1. LaB3O6 [C2/c], interstitial La: r2SCAN with HSE06 band edges unpaired electron number in the q = +3 state 0.00, unpaired electron number in the q = +2 state 1, unpaired electron number in the q = +1 state 0.00, unpaired electron number in the q = 0 state 1, unpaired electron number in the q = -1 state 2
2. orthorhombic BeCdS2 [Pna21, orthorhombic], Li_Cd center: r2SCAN with HSE06 band edges (remark: further charges may be stable) unpaired electron number in the q = 0 state 1, unpaired electron number in the q = -1 state 0.00
3. rhombohedral HfS2 [R-3m, rhombohedral], Ta_Hf center: r2SCAN+rVV10 with HSE06 band edges (remark: further charges may be stable) unpaired electron number in the q = +1 state 0.00, unpaired electron number in the q = 0 state 1
4. orthorhombic ordered Mg0.5Zn0.5Se [Pmc21, orthorhombic], Li_Mg center: r2SCAN+rVV10 with HSE06 band edges (remark: further charges may be stable) unpaired electron number in the q = 0 state 1, unpaired electron number in the q = -1 state 0.00
5. witherite (BaCO3) [Pnma, orthorhombic], Cl_O center, site 4c at 0.09 0.25 0.6: r2SCAN with HSE06 band edges unpaired electron number in the q = +1 state 0.00, unpaired electron number in the q = 0 state 1, unpaired electron number in the q = -1 state 0.00
6. BaSr2AlO4F [I4/mcm], O vacancy: r2SCAN with HSE06 band edges unpaired electron number in the q = +2 state 0.00, unpaired electron number in the q = +1 state 1, unpaired electron number in the q = 0 state 0.00, unpaired electron number in the q = -1 state 1
7. rhombohedral Ga4CdSb4Se [R3m, rhombohedral], Mn_Ga center, site 3a at 0 0 0.4: r2SCAN+rVV10 with HSE06 band edges (remark: further charges may be stable) unpaired electron number in the q = -1 state 5
8. K2SeBr6 [P4/mnc], S on Br's site, site 4e at 0 0 0.24: r2SCAN+rVV10 with HSE06 band edges unpaired electron number in the q = +1 state 0.00, unpaired electron number in the q = 0 state 1, unpaired electron number in the q = -1 state 0.00